Simulation summary

magnesium orthotellurate (Mg$_{3}$TeO$_{6}$) [R$\bar{3}$, rhombohedral]
functional: r2SCAN+rVV10
G-modulus: 78 GPa
Young's modulus: 198 GPa

ZrVSi [P4/nmm]
functional: DFT-r2SCAN
root-mean-square Fermi speed ⟨v_F²⟩^(1/2): 4.01 10⁵ m/s
ħω_p,a: 3.77 eV
plasma frequency ω$_{p}$ along b: 3.77 eV
unscreened plasma frequency along c: 2.30 eV